Relaxed structures from a DFT study of Sb at the Σ5 (310)[001] symmetric tilt grain boundary in bcc Mo

They can include metastable forms and reference structures, such as a clean host or a free molecule. Learned potentials proposed many of the starting structures, and made any amorphous part.

A slab (Mo129Sb), relaxed in r2SCAN with the first 15 atoms held:
130
Lattice="7.8769 4.9818 0 -7.8769 4.9818 0 0 0 37.72" pbc="T T F"
Mo -1.161 1.522 17.173
Mo 1.989 1.522 17.173
Mo -2.737 6.504 17.173
Mo 0.414 6.504 17.173
Mo 3.565 6.504 17.173
Mo -4.721 4.457 18.357
Mo -1.57 4.457 18.357
Mo 1.581 4.457 18.357
Mo 4.732 4.457 18.357
Mo 0.005 9.439 18.357
Mo -1.973 1.498 19.564
Mo 1.178 1.498 19.564
Mo -3.548 6.48 19.564
Mo -0.397 6.48 19.564
Mo 2.754 6.48 19.564
Sb -1.247 5.512 5.222
Mo 3.43 3.402 6.496
Mo -2.813 3.451 6.48
Mo 0.319 3.452 6.479
Mo -1.247 8.42 6.458
Mo 1.955 8.381 6.496
Mo -1.248 1.534 7.271
Mo 1.904 1.543 7.309
Mo 3.475 6.524 7.307
Mo -2.874 6.551 7.271
Mo 0.377 6.553 7.271
Mo -1.25 4.489 8.238
Mo 5.055 4.494 8.229
Mo 0.321 9.476 8.23
Mo -4.41 4.496 8.264
Mo 1.91 4.495 8.262
Mo -2.821 2.487 9.28
Mo 0.327 2.487 9.28
Mo 3.465 2.497 9.315
Mo -1.248 7.484 9.28
Mo 1.916 7.48 9.317
Mo 6.629 5.486 10.247
Mo -5.982 5.488 10.271
Mo -2.825 5.497 10.254
Mo 0.328 5.498 10.253
Mo 3.486 5.487 10.27
Mo -4.394 3.507 11.271
Mo -1.247 3.507 11.256
Mo 1.901 3.508 11.271
Mo 5.054 3.506 11.267
Mo 0.329 8.488 11.267
Mo 0.322 1.514 12.264
Mo -4.402 6.494 12.271
Mo -1.252 6.496 12.26
Mo 1.895 6.494 12.272
Mo 5.049 6.496 12.264
Mo -5.979 4.503 13.26
Mo -2.826 4.502 13.257
Mo 0.319 4.502 13.257
Mo 3.471 4.503 13.26
Mo 6.623 4.505 13.254
Mo -1.251 2.518 14.247
Mo 1.899 2.518 14.249
Mo -2.825 7.499 14.249
Mo 0.323 7.499 14.248
Mo 3.476 7.5 14.249
Mo 0.329 0.509 15.248
Mo -4.396 5.49 15.249
Mo -1.246 5.492 15.246
Mo 1.905 5.491 15.249
Mo 5.056 5.491 15.248
Mo -2.839 3.519 16.25
Mo 0.311 3.519 16.249
Mo 3.463 3.519 16.248
Mo -1.264 8.501 16.248
Mo 1.886 8.501 16.249
Mo -3.457 3.493 20.468
Mo -0.306 3.493 20.469
Mo 2.845 3.493 20.468
Mo -1.883 8.475 20.466
Mo 1.267 8.476 20.47
Mo -0.321 0.48 21.474
Mo -5.046 5.463 21.475
Mo -1.898 5.463 21.473
Mo 1.252 5.462 21.476
Mo 4.403 5.463 21.475
Mo -1.893 2.494 22.487
Mo 1.257 2.492 22.48
Mo -3.468 7.474 22.486
Mo -0.317 7.474 22.485
Mo 2.834 7.473 22.48
Mo -6.619 4.479 23.462
Mo -3.468 4.475 23.465
Mo -0.313 4.475 23.465
Mo 2.838 4.478 23.462
Mo 5.987 4.474 23.462
Mo -0.316 1.481 24.454
Mo -5.042 6.471 24.465
Mo -1.892 6.467 24.457
Mo 1.258 6.471 24.465
Mo 4.409 6.463 24.455
Mo -5.048 3.482 25.453
Mo -1.9 3.482 25.481
Mo 1.247 3.483 25.454
Mo 4.404 3.483 25.465
Mo -0.328 8.464 25.464
Mo -6.624 5.472 26.459
Mo -3.469 5.466 26.451
Mo -0.334 5.466 26.452
Mo 2.823 5.47 26.459
Mo 5.976 5.471 26.457
Mo -3.471 2.478 27.429
Mo -0.322 2.478 27.427
Mo 2.837 2.464 27.463
Mo -1.897 7.443 27.469
Mo 1.247 7.447 27.462
Mo -5.035 4.446 28.426
Mo 1.241 4.446 28.426
Mo 4.409 4.474 28.428
Mo -0.325 9.456 28.427
Mo -1.897 4.477 28.5
Mo -1.899 1.491 29.494
Mo 1.262 1.496 29.487
Mo -3.484 6.47 29.453
Mo -0.312 6.471 29.453
Mo 2.816 6.478 29.486
Mo -3.562 3.515 30.337
Mo -0.244 3.514 30.336
Mo 2.858 3.546 30.415
Mo -1.902 8.512 30.432
Mo 1.215 8.528 30.416
Mo -0.366 0.365 31.243
Mo 4.444 5.348 31.243
Mo -5.076 5.446 31.203
Mo 1.276 5.446 31.202
